Task: estimate the r²SCAN+rVV10 result for MgAl2I8 (C2/m, #12).
Answer: conduction-band density-of-states effective mass 1.0 m_0, conduction band effective density of states Nc at 300 K 2.6e+19 per cm³, gap to the next-higher conduction band 0.58 eV, effective hole mass 1.9 m_0, DOS effective mass m*_DOS (holes) 3.6 m_0 and effective DOS Nv (T = 300 K) 1.7e+20 per cm³

Q: What does r²SCAN give for Ca2(OH)2BrCl (P3m1)?
A: The EFG tensor eigenvalue Vzz for Br is 7.38 ×10²¹ V/m², the Br-site field-gradient asymmetry parameter is 0.00, the abs(CQ) for Br is 55.1 MHz, the highest Br NQR frequency is 27.6 MHz, the EFG tensor eigenvalue Vzz for Cl is 1.63 ×10²¹ V/m² and the Cl-site field-gradient asymmetry parameter is 0.00.

Task: estimate the r²SCAN result for CuPdO2 (Pmna, #53).
Answer: mean local plus induced spin moment per Cu atom 0.84 μB

Q: What does r²SCAN+rVV10 give for C2H8ONI (P-1, #2)?
A: The N 2p electron count per atom (filled states) is 3.9, the barycentre of the filled part of the N 2p band referenced to the valence band edge Ev is -8.15 eV, the I 5p electron count per atom (filled states) is 5.7 and the barycentre of the filled part of the I 5p band referenced to the valence band edge Ev is -0.57 eV.

Task: estimate the r²SCAN shifted to the HSE06 gap result for Cs3PbHg2F9 (P-3m1, #164).
Answer: n(0) 1.71, high-frequency dielectric constant 2.91, index of refraction at 589 nm 1.75, optical anisotropy Δn in the long-wavelength limit 0.007, Δn(589 nm) 0.011 and Abbe's number 21

Task: estimate the r²SCAN result for YNiCuAl (R3m, #160).
Answer: Y 4d electron count per atom (filled states) 2.1, mean energy of the filled yttrium 4d states measured from the Fermi level -2.41 eV, Ni 3d electron count per atom (filled states) 8.9, mean energy of the filled nickel 3d states measured from the Fermi level -1.93 eV, Cu 3d electron count per atom (filled states) 9.7 and mean energy of the filled copper 3d states measured from the Fermi level -3.62 eV

Q: What does r²SCAN+SOC give for C4H4Li2O6 (C222_1, #20)?
A: The VB spin splitting is 2 meV and the conduction-band spin splitting Δc is 0.00 meV.

Task: estimate the r²SCAN result for BaRhZn3 (Pm-3m).
Answer: R at λ = 450 nm 35 %, R at λ = 550 nm 33 %, R at λ = 633 nm 32 % and R at λ = 650 nm 32 %

Q: What does r²SCAN+rVV10 give for RaP2 (P21/c)?
A: The atomic volume is 28.3 Å^3/atom.

Q: What does r²SCAN+rVV10 shifted to the HSE06 gap give for SrRe2O8 (P-3m1)?
A: The ordinary-ray index of refraction at a wavelength of 589 nm is 1.93 and the refractive index nc at 589 nm is 1.94.

Task: estimate the r²SCAN+rVV10 result for zinc-blende InSb (F-43m).
Answer: In 5s electron count per atom (filled states) 1.1, barycentre of the filled part of the In 5s band referenced to the valence band edge Ev -5.95 eV, In 5p electron count per atom (filled states) 1.9, Sb 5s electron count per atom (filled states) 1.5, barycentre of the filled part of the Sb 5s band referenced to the valence band edge Ev -9.35 eV and Sb 5p electron count per atom (filled states) 3.5

Q: What does r²SCAN+rVV10 give for K2Zn2CrSe4 (C2/m, #12)?
A: The hole effective mass at 9° from the a axis is 6.6 m_0, the effective hole mass parallel to b is 28 m_0 and the effective mass of holes at 9° to the ab-plane normal is 41 m_0.

Q: What does r²SCAN give for D8m V5Si3?
A: The heat of formation is -0.59 eV atom⁻¹.
As measured, it has a formation enthalpy of -115 kcal/mol, or -0.623 eV/atom (tetragonal, 298 K).

Task: estimate the r²SCAN result for Zr3Ru2RhGa3 (P-62m).
Answer: abs(CQ) for Ru 108 MHz, highest Ru NQR frequency 32.3 MHz, EFG tensor eigenvalue Vzz for Rh 11.4 ×10²¹ V/m², Rh-site field-gradient asymmetry parameter 0.00, EFG tensor eigenvalue Vzz for Ga 3.82 ×10²¹ V/m² and Ga-site field-gradient asymmetry parameter 0.06

Q: What does r²SCAN+rVV10 give for TlYIn2I6 (R3)?
A: The E_hull is 64 meV/atom, the atomisation energy per atom is 3.02 eV atom⁻¹, the ρ is 4.82 g cm⁻³ and the DFT+SOC formation energy is -0.913 eV atom⁻¹.

Q: What does r²SCAN give for NbNiAs2 (Pnma, #62)?
A: The reflection dip wavelength λ_dip is 440 nm and the reflectance at the dip is 43 %.